Calculated properties

We ran r2SCAN+rVV10 on a (0001)-cut slab of B4 (wurtzite, P63mc) ZnO with 4 cationic layers and vacuum on both sides ((2×2) surface cell of 36 Å², F⁻ added to the positive face and H⁺ to the negative face, 2 of each) (remark: not checked against measurements) and found that its surface stress f_xx (x along the 6.46 Å cell edge, tensile > 0) is 0.91 N/m, its surface stress component perpendicular to the 6.46 Å axis (positive in tension) is 0.81 N/m and its magnitude of the shear component of the surface stress along the 6.46 Å axis is 0.08 N/m.